First-principles data

slab of Si(110) whose top-layer atoms are each capped with one F, etch step (*Si)(*SiF)2SiF + F2(g) → (*Si)(*SiF)SiF2 + *SiF2 (F2 breaking the Si-Si chain bond), cell area 1.25 nm²
functional: r2SCAN+rVV10
remark: this method missed its lab check on barriers; a lower path may exist; for an etchant aimed at that atom, though a free one may go elsewhere
energy barrier from the adsorbed reactants to the transition state: 0.14 eV
TS energy relative to isolated reactants: -0.02 eV
effective activation energy E_a,eff (greatest rise from any state to any later state): 0.14 eV

slab of Ge(111) whose top-layer atoms are each capped with one H, etch step (*Ge)SiCl3 → *GeCl + SiCl2(g) (SiCl2 leaving), cell area 1.25 nm²
functional: HSE06-D3(BJ)//r2SCAN+rVV10
remark: r2SCAN+rVV10 missed its lab check on barriers; the products lie above the transition state; the saddle covers only part of the step
forward barrier height ΔE‡: 1.98 eV
effective barrier (largest energy rise from an earlier to a later state along the pathway, including desorption): 2.45 eV

SiO2 (amorphous, OH coverage 4.1 nm⁻²), reaction O-H* + O-Nb(NtBu)(NEt2)2* → (O)2Nb(NtBu)(NEt2)* + HNEt2 (later ligand exchange; following O-H* + Nb(NtBu)(NEt2)3 → O-Nb(NtBu)(NEt2)2* + HNEt2; the grafted Nb is bonded to one O of the surface), cell area 1.45 nm²
functional: r2SCAN+rVV10
remark: this method missed its lab check on barriers; may be largely strain; one patch of a glass that a learned potential made
energy barrier from the path's initial state: 0.33 eV
transition-state energy relative to the adsorbed products: 0.64 eV
effective barrier with desorption included (largest climb from any state to a later one along the reaction path): 0.59 eV

β-Si3N4(0001) (NH2: 6.0/nm², NH: 6.0/nm²), reaction Si-N-H* + Si2Cl6 → Si-N-Si(SiCl3)Cl2* + HCl (next cycle's ligand exchange; following N-H* + SiCl4 → N-SiCl3* + HCl and then N-SiCl3* + NH3 → N-SiCl2(NH2)* + HCl and then N-SiCl2(NH2)* + NH3 → N-SiCl(NH2)2* + HCl and then N-SiCl(NH2)2* + NH3 → N-Si(NH2)3* + HCl; the grafted Si is bonded to one NH of the surface; SiCl3 = trichlorosilyl), cell area 1.50 nm²
functional: RPBE//r2SCAN+rVV10
remark: r2SCAN+rVV10 missed its lab check on barriers
E_a (from the adsorbed state): 0.15 eV
TS energy relative to isolated reactants: 0.54 eV
transition-state energy relative to the adsorbed products: -0.03 eV
effective barrier with desorption included (largest climb from any state to a later one along the reaction path): 0.58 eV

bare hexagonal La2O3(0001), etch step *OH + *OH → *O + H2O(g) (H2O forming from OH and a neighbouring OH; once the site has reacted with 2 HCl), cell area 1.20 nm²
functional: RPBE//r2SCAN+rVV10
remark: not checked against measurements; other bonds change too; the initial surface may have a lower form
forward barrier height ΔE‡: 0.95 eV
transition-state energy relative to the adsorbed products: 0.48 eV
effective barrier (largest energy rise from an earlier to a later state along the pathway, including desorption): 0.95 eV

hydroxylated α-Al2O3(0001) surface (15.3 bridging OH nm⁻²), reaction O-H* + FeCp2 → O-Fe(C5H5)* + CpH (first ligand exchange), 1.37 nm² supercell
functional: RPBE//r2SCAN+rVV10
remark: r2SCAN+rVV10 missed its lab check on barriers; a spin crossing wasn't calculated; its electronic state is in doubt
activation barrier from the adsorbed state: 4.28 eV
E_TS relative to separated reactants: 4.50 eV
barrier for the back reaction of the adsorbed products: 1.89 eV
overall reaction barrier, maximum energy rise from any state to a subsequent state, including product desorption: 4.50 eV

OH-covered wurtzite ZnO(0001) with 5.6 bridging OH groups per nm², reaction O-InEt2* + H2O → O-InEt(OH)* + C2H6 (co-reactant's ligand exchange; following O-H* + InEt3 → O-InEt2* + C2H6; the grafted In is bonded to one O and one OH of the surface), 1.08 nm² supercell
functional: r2SCAN+rVV10
remark: this method missed its lab check on barriers; a higher saddle may lie on the way; the barrier may be largely the molecule's release from another site; the polar slab has an unscreened field; the saddle covers only a later part of the step
activation barrier from the adsorbed state: 1.52 eV
E_TS relative to separated reactants: 0.09 eV

amorphous ZrSiO4, reaction Si-O + H2 → Si-H + H-O of one molecule with one Si-O bond, at one 1.67 Å bond picked as typical, with the attacked Si bonded to 4 O, and the leaving O to 1 Si and 2 Zr at angles of 126° and 129° to the bond
functional: PBE0-D3(BJ) on r2SCAN+rVV10 geometries
remark: barely checked against measurements; a learned potential made the glass; probably about 0.2 eV too low, to judge by coupled cluster on molecules; the search is unsure in glasses with a metal; includes the molecule's move from another atom, where it may react more easily
transition-state energy above the molecule's lowest state beside the bond: 2.36 eV

clean Re(0001), reaction SiH4 → SiH3* + H* (dissociative adsorption), 1.05 nm² supercell
functional: rev-vdW-DF2//r2SCAN+rVV10
remark: r2SCAN+rVV10 missed its lab check on barriers
activation barrier from the adsorbed state: 0.05 eV
E_TS relative to separated reactants: -2.54 eV
E_a,rev: 0.28 eV

clean Au(111), etch step CH3F(g) → CH3 (on 1 Au) + F (on 2 Au) (CH3F breaking its C-F bond), 1.16 nm² supercell
functional: RPBE//r2SCAN+rVV10
remark: not checked against measurements; a structure isn't fully relaxed
intrinsic activation energy (relative to the adsorbed reactant): 2.44 eV
transition state energy with respect to the separated reactants: 2.59 eV
reverse reaction barrier: 1.17 eV
max_(i<j) (E_j − E_i) along the reaction path: 2.59 eV

clean Co(0001), reaction ZnEt* → Zn* + Et* (further dissociation; following ZnEt2 → ZnEt* + Et*; the grafted Zn is bonded to three Co of the surface), 0.84 nm² supercell
functional: RPBE//r2SCAN+rVV10
remark: not checked against measurements
E_act: 1.19 eV
E_a,rev: 0.42 eV

Si0.5Ge0.5(100)-2×1 with one H saturating the dangling bond of each dimer atom, etch step (*Ge)2(*SiH)Ge• + CCl4(g) → (*Ge)2(*SiH)GeCl + CCl3(g) (the dangling bond taking Cl from CCl4), cell area 1.22 nm²
functional: RPBE//r2SCAN+rVV10
remark: r2SCAN+rVV10 missed its lab check on barriers; one random arrangement of the alloy; semilocal DFT tends to lower or remove radicals' barriers
energy barrier from the adsorbed reactants to the transition state: 0.06 eV
TS energy relative to isolated reactants: 0.15 eV
transition-state energy relative to the adsorbed products: 0.83 eV
effective barrier (largest energy rise from an earlier to a later state along the pathway, including desorption): 0.15 eV

GeO2(110) (rutile, P4_2/mnm, clean surface), etch step Br2(g) → Br (on 1 Ge) + Br (on 1 O) (Br2 breaking its Br-Br bond), cell area 1.07 nm²
functional: RPBE//r2SCAN+rVV10
remark: not checked against measurements; may be too low, as electrons may enter the slab's coarsely sampled conduction band; sensitive to the slab's thickness
energy barrier from the adsorbed reactants to the transition state: 1.41 eV
TS energy relative to isolated reactants: 1.49 eV
E_a,rev: 0.79 eV
effective activation energy E_a,eff (greatest rise from any state to any later state): 1.49 eV

silicon-rich amorphous SiN:H containing 13 at.% hydrogen (modeled as Si52N56H16), reaction Si-H + NH3 → Si-NH2 + H2 of one molecule with one Si-H bond, averaged over 3 representative bonds
functional: r2SCAN on r2SCAN+rVV10 geometries
remark: barely checked against measurements; the glass is a bond-switching model; probably about 0.2 eV too low, to judge by coupled cluster on molecules; at some sites a higher saddle may lie on the way; at some sites it includes the molecule's move from another atom, where it may react more easily
transition-state energy above the molecule's lowest state beside the bond: 1.43 eV

clean Pt(111), reaction WCl5 → WCl4* + Cl* (dissociative adsorption), 1.07 nm² supercell
functional: rev-vdW-DF2//r2SCAN+rVV10
remark: r2SCAN+rVV10 missed its lab check on barriers; its electronic state is in doubt
activation barrier from the adsorbed state: 0.09 eV
E_TS relative to separated reactants: -2.24 eV
reverse barrier (largest rise from a minimum to a saddle): 0.64 eV

unpassivated, adsorbate-free Si(001) surface, 2×1, reaction Bi (adatom) + Si (top layer) → Bi (top layer) + Si (adatom) (an adatom's exchange into the top layer), 2.36 nm² supercell
functional: HSE06-D3(BJ)//r2SCAN+rVV10
remark: not checked against measurements; its electronic state is in doubt
E_act: 1.14 eV
E_a,rev: 1.31 eV

fluorinated (-111) surface of monoclinic HfO2 with 18.3 F atoms per nm², ligand transfer F* + CCl4 → Cl* + CFCl3, which hands Cl to a top Hf atom (originally bonded to 5 F and 3 O), 1.31 nm² supercell
functional: RPBE//r2SCAN+rVV10
remark: r2SCAN+rVV10 missed its lab check on barriers; a lower path may exist; the starting site has a lower form; the surface is metastable, as it has a lower form
intrinsic activation energy (relative to the adsorbed reactant): 1.73 eV
transition state energy with respect to the separated reactants: 1.99 eV
E_TS − E_products(ads): 0.19 eV

a-Si:H with 10 at.% H (H12Si108 model), reaction Si-H + HBr → Si-Br + H2 of one molecule with one Si-H bond, one 1.5-Å bond chosen because its product lies low, the Si under attack bonded to 1 H and 3 Si, the departing H to 1 Si
functional: rev-vdW-DF2 on r2SCAN+rVV10 geometries
remark: barely checked against measurements; a learned potential made the glass; probably about 0.2 eV too low, to judge by coupled cluster on molecules
transition-state energy above the molecule's lowest state beside the bond: 0.53 eV

GaN (10-10) surface, otherwise clean, reaction GaCl2* + H* → GaCl* + HCl(g) (elimination from an adsorbed fragment; the group's Cl leaves with the other site's H) at two bonded surface atoms (Ga-H and N-GaCl2), 1.32 nm² supercell
functional: r2SCAN+rVV10
remark: not checked against measurements; the products lie above the transition state; the saddle covers only part of the step; the surface rearranged as it relaxed
E_act: 0.67 eV
overall reaction barrier, maximum energy rise from any state to a subsequent state, including product desorption: 2.03 eV

clean bixbyite Sc2O3(111), ligand transfer O* + Hacac → O-H* + acac*, which hands acac to a top Sc atom (originally bonded to 5 O), 1.67 nm² supercell
functional: r2SCAN+rVV10
remark: not checked against measurements; a lower path may exist
intrinsic activation energy (relative to the adsorbed reactant): 0.17 eV
transition state energy with respect to the separated reactants: -1.44 eV
reverse reaction barrier: 0.83 eV
max_(i<j) (E_j − E_i) along the reaction path: 0.17 eV

bare InAs(110), etch step (*As)(*Br)InBr2 → the surface without it + InBr3(g) (InBr3 leaving; once the site has reacted with 3 Br2), 1.57 nm² cell
functional: RPBE//r2SCAN+rVV10
remark: not checked against measurements; a lower path may exist; no saddle was found
E_act: 0.32 eV

vitreous HfSiO4, reaction Si-O + HBr → Si-Br + H-O of one molecule with one Si-O bond, at the bond site of the lowest-energy saddle point identified
functional: r2SCAN+rVV10
remark: barely checked against measurements; a learned potential made the glass; probably about 0.2 eV too low, to judge by coupled cluster on molecules; the search is unsure in glasses with a metal; the molecule may have easier ways to react; counts from a state in which the molecule or bond has already parted; the attacked bond doesn't fully break; a higher saddle may lie on the way; the molecule is no longer intact at the start
transition-state energy above the molecule's lowest state beside the bond: 0.55 eV

I-covered Ti(0001) (3.4 I atoms per nm² on the terrace), etch step *TiI + *I → TiI2(g) (the Ti is an adatom, and takes I from the terrace), 1.19 nm² supercell
functional: r2SCAN+rVV10
remark: not checked against measurements; r2SCAN+rVV10's magnetism here may be an artefact; the saddle may be that of another motion
E_act: 0.05 eV